{"formula": "GaGe2Si", "sg": "I-42d", "xc": "r2SCAN meta-GGA", "volume-normalized absorption cross section of a small nanosphere in water (400–700 nm) [μm²/μm³]": 13, "volume-normalized absorption cross section of a small nanosphere in water (700–1350 nm) [μm²/μm³]": 14}